Simulation summary

Task: estimate the r2SCAN+rVV10 result for the reaction Al(CH3)2* → AlCH3* + CH3* (decomposition of an adsorbed fragment; the group's CH3 moves to a surface Ga atom that is bonded to its site, and its Al atom bonds to a surface P atom that is two bonds from its site) at two bonded surface atoms (Ga-CH3 and P-Al(CH3)2) on otherwise clean GaP(110) (1.25 nm² cell) (remark: the surface rearranged as it relaxed).
Answer: d(C–Ga) of the new bond in the product 1.97 Å and d(Al–P) of the new bond in the product 2.39 Å

Task: estimate the r2SCAN+rVV10 result for the ligand transfer F* + B(CH3)3 → CH3* + BF(CH3)2, which hands CH3 to a top Ga atom (originally bonded to 5 F) on GaF₃(011̄2), fivefold site (2.01 nm² cell).
Answer: bond length of the newly formed C–Ga bond in the product state 1.94 Å